Calculated properties

compound  case  method  remark  change in work function on coating [eV]
pristine Cu(111)  ordered monolayer of the sulfonic acid C6H6O3S (R-SO3H → RSO3* + ½ H2, R = phenyl), packing density 4.55 molecules/nm², 2 per supercell  r²SCAN+rVV10 on rev-vdW-DF2 geometries  this kind of calculation missed its lab check; such changes were mostly too negative  -2.33